Calculated properties

Calculations on Cd substituting for Ti at the (11-21)[1-100] symmetric tilt grain boundary in hcp Ti (one Cd atom per 0.25 nm² of boundary, pulled along its normal at 0 K with the lateral lattice held, 36-site bicrystal 5.1 Å across at its narrowest with boundaries 13 Å apart) with GGA-PBEsol (remark: not checked against measurements; a lower structure of the boundary may exist; the cell's two boundaries interact; the boundary hardly binds this guest, so it's unlikely to reach this coverage) yield a change in ideal tensile strength relative to the clean grain boundary of -14.9 %.
With RPBE, we obtain for substitutional gallium at the Σ7 (321)[-111] symmetric tilt grain boundary of fcc Al (one Ga atom per 0.30 nm² of boundary, pulled along its normal at 0 K with the lateral lattice held, 52-site bicrystal 4.9 Å across at its narrowest with boundaries 14 Å apart) (remark: not checked against measurements; the boundary with Ga rearranged before its highest stress; too small to tell from the scatter between runs) a change in ideal tensile strength relative to the clean grain boundary of -9.4 %.